the transition state in the aqueous oxidation of the Ge-Ge bond of GeH(GeH3)2-GeH3 (a cluster model of germanium) by H2O2, 3 further explicit waters, etchant at 1 mol/L, one-step oxidation; at this point: 2 Ge-O bonds form, Ge-Ge breaks and O-O breaks | B3LYP-D4/C-PCM | Ge(central)–Ge(leaving) bond length: 2.543 Å | imaginary frequency magnitude: 504 1/cm | bond-forming Ge–O distance: 2.399 Å | ∠(incoming group···central atom–leaving group): 56 deg
the first transition state in the aqueous oxidation of the Ge-Ge bond of Ge(OGeH3)2(GeH3)-GeH3 (a cluster model of germanium under its native oxide) by peracetic acid, 3 further explicit waters, etchant at 1 mol/L, multistep oxidation; at this point: Ge-O forms and 4 H transfers | B3LYP-D4/C-PCM | Ge(central)–Ge(leaving) bond length: 2.449 Å | imaginary frequency magnitude: 552 1/cm | bond-forming Ge–O distance: 2.270 Å | ∠(incoming group···central atom–leaving group): 88 deg
the fourth intermediate in the aqueous cleavage of the Ge-Ge bond of Ge(OH)3-GeH3 (a cluster model of germanium) by water (helped by H3PO4), 3 further explicit waters, etchant at 1 mol/L, associative path; at this point: with the bond broken and a new group on the center | B3LYP-D4/C-PCM | Ge(central)–Ge(leaving) bond length: 4.857 Å
first transition state in the aqueous cleavage of the Ge-Ge bond of Ge(GeH3)(OH)2-GeH3 (a cluster model of germanium) by water, 4 further explicit waters, in pure water, associative path; at this point: Ge-O forms and 2 H transfers | B3LYP-D4/C-PCM | Ge(central)–Ge(leaving) bond length: 2.446 Å | imaginary frequency magnitude: 793 1/cm | bond-forming Ge–O distance: 2.090 Å | ∠(incoming group···central atom–leaving group): 90 deg
the first intermediate in the aqueous oxidation of the Ge-Ge bond of Ge(OH)2F-GeH3 (a cluster model of germanium) by peracetic acid, 3 further explicit waters, etchant at 1 mol/L, multistep oxidation; at this point: adduct | B3LYP-D4/C-PCM | Ge(central)–Ge(leaving) bond length: 2.436 Å
intermediate in the aqueous cleavage of the Ge-Ge bond of Ge(GeH3)(OH)2-GeH3 (a cluster model of germanium) by water, 6 further explicit waters, in pure water, direct path with no adduct; at this point: with the bond broken and a new group on the center | B3LYP-D4/C-PCM | Ge(central)–Ge(leaving) bond length: 4.179 Å
intermediate in the aqueous cleavage of the Ge-Ge bond of GeH(GeH3)2-GeH3 (a cluster model of germanium) by acid hydrolysis with H3O⁺, 3 further explicit waters, etchant at 1 mol/L, dissociative path; at this point: with the bond broken and nothing in its place | B3LYP-D4/C-PCM | Ge(central)–Ge(leaving) bond length: 3.176 Å
first transition state in the aqueous oxidation of the Ge-Ge bond of Ge(OH)3-GeH3 (a cluster model of germanium) by H2O2 with HCl, 3 further explicit waters, etchant at 1 mol/L, its parts already together, multistep oxidation; at this point: Ge-Cl forms and Ge-Ge breaks | B3LYP-D4/C-PCM | Ge(central)–Ge(leaving) bond length: 2.578 Å | imaginary frequency magnitude: 51 1/cm